ωB97M-V//ωB97X-D3(BJ) predicts that gaseous RuF⁺ (cation of: ruthenium monofluoride) has a multiplicity of the most stable spin state of 5.

GGA-PBEsol gives polar orthorhombic (Pca21) HfO2 with V on 6.25% of the cation sites and N on 3.12% of the anion sites (stress-free, one quasi-random Hf30V2O62N2 cell, uniform polarization reversal with oxygen crossing the cation planes, through Pbcm) (remark: not checked against measurements) a ΔEsw (switching barrier) of 148.5 meV per formula unit, an E_reversed − E_initial (dopants fixed in place) of 0.2 meV per formula unit and a Ps along c (ΔP/2) of 71.2 μC/cm2.